Calculated properties

Na2MgTe2 (P-3m1) was studied in r2SCAN+rVV10, where its magnetization M equals 0.0 μB per atom.
double perovskite TaLuCa2O6 was studied in r2SCAN+rVV10, where its magnetization M equals 0.0 μB per atom.
Within r2SCAN, lithium gallium aluminum oxide (Li5Ga2Al3O10) (C2/m) is found to have a magnetization M of 0.0 μB per atom.
U2BiH2 (I4/mmm) was studied in PBE, where its magnetization M equals 1.3 μB per atom.
Fe2RhSi (R-3m) was studied in r2SCAN, where its magnetization M equals 1.3 μB per atom.
Pb3IF5 (P21/m) was studied in PBE, where its magnetization M equals 0.0 μB per atom.
bismuth palladium oxide (BiPd3O4) (Fm-3m) was studied in PBE, where its magnetization M equals 0.0 μB per atom.
MnSbF8 (P-1) was studied in r2SCAN (remark: the magnetic order is undecided), where its magnetization M equals 0.4 μB per atom.